Computed values

Task: estimate the HSE06 result for an O interstitial in rutile tin dioxide (charge +1, spin 1/2, about C1 symmetry, nucleus: Sn with 6 O at 1.96 to 2.10 Å, 2.09 Å from the atom with the most spin) (remark: the isotropic part lacks core polarization).
Answer: a_iso(¹¹⁹Sn) 40.5 MHz and ¹¹⁹Sn dipolar hyperfine coupling T (A∥ = a_iso + 2T) -3.05 MHz